Formula; Space group; Case; Functional; Result; measured
AlBiO3; C2/m; +2% (001) biaxial strain, out-of-plane dimension fixed; r2SCAN; "photon energy at which the absorption coefficient reaches 10 μm⁻¹ 3.857 eV; R at 589 nm 15.95 %; n at 589 nm 2.330; k at 589 nm 0.000; n at 193 nm 2.036; k at 193 nm 1.379"; -
NaHO; P4/nmm; -; HSE06+D3; "photon energy at which the absorption coefficient reaches 10 μm⁻¹ 6.330 eV; R at 589 nm 3.201 %; n at 589 nm 1.436; k at 589 nm 0.000; n at 193 nm 1.570; k at 193 nm 0.160"; NaHO (orthorhombic, Cmcm): refractive index 1.47 (at 589 nm, middle principal value)
Se; Cmcm; -; HSE06+D3; "photon energy at which the absorption coefficient reaches 10 μm⁻¹ 2.011 eV; R at 589 nm 33.38 %; n at 589 nm 3.609; k at 589 nm 0.653; n at 193 nm 1.751; k at 193 nm 0.565"; Se (amorphous): refractive index 2.92 (at 589 nm, 298 K)
Cd5MgSSe5; P3m1; -; r2SCAN; "photon energy at which the absorption coefficient reaches 10 μm⁻¹ 3.024 eV; R at 589 nm 20.02 %; n at 589 nm 2.600; k at 589 nm 0.206; n at 193 nm 2.540; k at 193 nm 1.670"; -
tetragonal indium monotelluride; I4/mcm; +2.4% uniaxial deformation along [001], cell otherwise fixed; HISS; "photon energy at which the absorption coefficient reaches 10 μm⁻¹ 2.003 eV; R at 589 nm 38.04 %; n at 589 nm 4.148; k at 589 nm 0.528; n at 193 nm 1.191; k at 193 nm 2.205"; -
Al2GeS; I-42d; 6 GPa; HSE06; "photon energy at which the absorption coefficient reaches 10 μm⁻¹ 2.890 eV; R at 589 nm 28.59 %; n at 589 nm 3.298; k at 589 nm 0.021; n at 193 nm 1.908; k at 193 nm 2.297"; -
Zr2PtS6; P-31m; (0001) in-plane biaxial strain of +2%; LDA; "photon energy at which the absorption coefficient reaches 10 μm⁻¹ 1.494 eV; R at 589 nm 37.96 %; n at 589 nm 3.122; k at 589 nm 1.771; n at 193 nm 1.922; k at 193 nm 1.650"; -
LuAsO4; I41/amd; -; N12; "photon energy at which the absorption coefficient reaches 10 μm⁻¹ 5.436 eV; R at 589 nm 10.26 %; n at 589 nm 1.943; k at 589 nm 0.000; n at 193 nm 2.373; k at 193 nm 0.454"; -
AuGaOS; P2_1/c; -; HLE16; "photon energy at which the absorption coefficient reaches 10 μm⁻¹ 4.210 eV; R at 589 nm 14.48 %; n at 589 nm 2.228; k at 589 nm 0.000; n at 193 nm 1.976; k at 193 nm 1.443"; -
K4NaLiB2P4; Cm; at 2 GPa; HSE06; "photon energy at which the absorption coefficient reaches 10 μm⁻¹ 3.001 eV; R at 589 nm 18.15 %; n at 589 nm 2.484; k at 589 nm 0.000; n at 193 nm 1.854; k at 193 nm 1.220"; -
KNaPo; P4/nmm; -; r2SCAN; "photon energy at which the absorption coefficient reaches 10 μm⁻¹ 3.011 eV; R at 589 nm 18.07 %; n at 589 nm 2.465; k at 589 nm 0.171; n at 193 nm 1.203; k at 193 nm 1.530"; -
lutetium(III) telluride; R-3m; -; r2SCAN+D3(BJ); "photon energy at which the absorption coefficient reaches 10 μm⁻¹ 2.264 eV; R at 589 nm 32.78 %; n at 589 nm 3.670; k at 589 nm 0.179; n at 193 nm 1.842; k at 193 nm 1.650"; -
Cd3ZnS4; R-3m; 12 GPa; r2SCAN; "photon energy at which the absorption coefficient reaches 10 μm⁻¹ 3.401 eV; R at 589 nm 25.61 %; n at 589 nm 3.049; k at 589 nm 0.009; n at 193 nm 1.786; k at 193 nm 2.433"; -
Al2Te3; I41md; -; M06-SX; "photon energy at which the absorption coefficient reaches 10 μm⁻¹ 3.440 eV; R at 589 nm 22.64 %; n at 589 nm 2.816; k at 589 nm 0.000; n at 193 nm 1.719; k at 193 nm 2.461"; -
Ba2Sc2O5; Pbam; 8 GPa; RS-DDH; "photon energy at which the absorption coefficient reaches 10 μm⁻¹ 6.205 eV; R at 589 nm 10.80 %; n at 589 nm 1.979; k at 589 nm 0.000; n at 193 nm 2.537; k at 193 nm 0.209"; -
SrPbZn2O2S2; P3m1; under uniaxial strain of -1.2% in the [11-20] direction; HSE06; "photon energy at which the absorption coefficient reaches 10 μm⁻¹ 4.018 eV; R at 589 nm 17.08 %; n at 589 nm 2.409; k at 589 nm 0.000; n at 193 nm 2.371; k at 193 nm 1.484"; -
magnesium orthostannate; C2/m; -; PBEsol; "photon energy at which the absorption coefficient reaches 10 μm⁻¹ 3.904 eV; R at 589 nm 11.53 %; n at 589 nm 2.028; k at 589 nm 0.000; n at 193 nm 2.118; k at 193 nm 0.527"; -
Sr3Ga3Si2SbO14; P321; -; r2SCAN; "photon energy at which the absorption coefficient reaches 10 μm⁻¹ 5.195 eV; R at 589 nm 7.898 %; n at 589 nm 1.782; k at 589 nm 0.000; n at 193 nm 1.974; k at 193 nm 0.170"; -
indium monoxide; P4_12_12; -; r2SCAN; "photon energy at which the absorption coefficient reaches 10 μm⁻¹ 3.085 eV; R at 589 nm 14.76 %; n at 589 nm 2.248; k at 589 nm 0.000; n at 193 nm 1.603; k at 193 nm 1.193"; -
HfZrSi4C6; Cm; -; r2SCAN; "photon energy at which the absorption coefficient reaches 10 μm⁻¹ 2.511 eV; R at 589 nm 32.87 %; n at 589 nm 3.683; k at 589 nm 0.123; n at 193 nm 2.002; k at 193 nm 1.427"; -
mercuric telluride; P3_221; under uniaxial strain of -2.4% in the [0001] direction; r2SCAN; "photon energy at which the absorption coefficient reaches 10 μm⁻¹ 1.905 eV; R at 589 nm 50.29 %; n at 589 nm 5.398; k at 589 nm 1.582; n at 193 nm 1.092; k at 193 nm 1.582"; unstrained HgTe (F-43m): refractive index 3.7
krypton; P6_3/mmc; -; HSE06+D3; "photon energy at which the absorption coefficient reaches 10 μm⁻¹ 9.239 eV; R at 589 nm 2.225 %; n at 589 nm 1.351; k at 589 nm 0.000; n at 193 nm 1.427; k at 193 nm 0.000"; Kr (solid, Fm-3m): refractive index 1.367 (at 589 nm, 67 K)
B6NP5; Pmm2; -; HSE06; "photon energy at which the absorption coefficient reaches 10 μm⁻¹ 4.442 eV; R at 589 nm 23.28 %; n at 589 nm 2.865; k at 589 nm 0.006; n at 193 nm 4.204; k at 193 nm 1.352"; -
GeO2; Pbca; -; TPSS; "photon energy at which the absorption coefficient reaches 10 μm⁻¹ 4.573 eV; R at 589 nm 12.47 %; n at 589 nm 2.092; k at 589 nm 0.000; n at 193 nm 2.315; k at 193 nm 0.472"; GeO2 (amorphous): refractive index 1.607 (at 589 nm)
M'-type lutetium tantalate; -; (010) in-plane biaxial strain of +0.75%; PBEsol; "photon energy at which the absorption coefficient reaches 10 μm⁻¹ 4.513 eV; R at 589 nm 16.35 %; n at 589 nm 2.358; k at 589 nm 0.000; n at 193 nm 2.425; k at 193 nm 1.019"; -
LiAlSnSe4; I-4; -; HSE06; "photon energy at which the absorption coefficient reaches 10 μm⁻¹ 3.213 eV; R at 589 nm 18.39 %; n at 589 nm 2.501; k at 589 nm 0.000; n at 193 nm 2.456; k at 193 nm 1.844"; -
beta-Zn2P2O7; C2/m; -; LC-ωPBE; "photon energy at which the absorption coefficient reaches 10 μm⁻¹ 13.41 eV; R at 589 nm 4.002 %; n at 589 nm 1.500; k at 589 nm 0.000; n at 193 nm 1.544; k at 193 nm 0.000"; -
Rb2Ag2HfSe4; C222; -; r2SCAN; "photon energy at which the absorption coefficient reaches 10 μm⁻¹ 3.127 eV; R at 589 nm 18.54 %; n at 589 nm 2.512; k at 589 nm 0.000; n at 193 nm 2.022; k at 193 nm 1.100"; -
SrGe3Te4; Pm; -; GW (G₀W₀@r2SCAN); "photon energy at which the absorption coefficient reaches 10 μm⁻¹ 1.333 eV; R at 589 nm 48.58 %; n at 589 nm 4.484; k at 589 nm 2.192; n at 193 nm 1.216; k at 193 nm 2.052"; -
La6IrO12; R-3; (0001) in-plane biaxial strain of +2%; r2SCAN; "photon energy at which the absorption coefficient reaches 10 μm⁻¹ 1.760 eV; R at 589 nm 23.73 %; n at 589 nm 2.525; k at 589 nm 0.904; n at 193 nm 2.402; k at 193 nm 0.920"; -
Mg3CrO6; R3; -; r2SCAN; "photon energy at which the absorption coefficient reaches 10 μm⁻¹ 1.141 eV; n at 589 nm 3.061; n at 193 nm 1.085"; -
chalcopyrite silver aluminum diselenide; -; under uniaxial strain of -0.8% in the [110] direction; PBEsol; "photon energy at which the absorption coefficient reaches 10 μm⁻¹ 2.662 eV; R at 589 nm 26.23 %; n at 589 nm 3.082; k at 589 nm 0.218; n at 193 nm 2.030; k at 193 nm 2.077"; unstrained AgAlSe2 (chalcopyrite, I-42d): refractive index 2.47